| Crystal | Space group | System | Theory | Result |
|---|---|---|---|---|
| WSi | P4/nmm | (001) surface | RPBE | E_ads(H) from RPBE -0.42 eV; adsorption energy of OH calculated with the RPBE functional -0.992 eV; RPBE ΔΔE_ads (H − OH) 0.57 eV |
| palmierite-type strontium orthovanadate | - | (01-15) face | RPBE | E_ads(H) from RPBE 0.60 eV |
| MoGa2 | Cmcm | (010) face | RPBE | E_ads(H) from RPBE -0.07 eV; adsorption energy of OH calculated with the RPBE functional 0.318 eV; RPBE ΔΔE_ads (H − OH) -0.39 eV |
| Mn2Co3Al | Cmmm | (010) face | RPBE | E_ads(H) from RPBE -0.68 eV |
| Mn6FeSnN2 | P4/mmm | (001) face | RPBE | E_ads(H) from RPBE -0.21 eV |
| NpNiIr | Imma | (013) surface | RPBE | E_ads(H) from RPBE -0.79 eV; E_ads(O) from RPBE -1.58 eV; ΔE_H* − ΔE_O* (RPBE) 0.79 eV |